First-principles data

A C atom (in C5H7O2; bonded to 3 H and C; one of 2 alike) of reacted acetylacetone (enol) (split into C5H7O2 (on Ti) and H (on O)) on pristine (110) facet of rutile-type TiO$_{2}$ (θ = 0.87 nm⁻²) was studied in PBEsol ΔSCF on r2SCAN+rVV10 geometries (remark: other products may be lower), where its core-level C 1s binding energy (from the vacuum level of the adsorbate-free surface, calibrated to one measured line) equals 290.80 eV.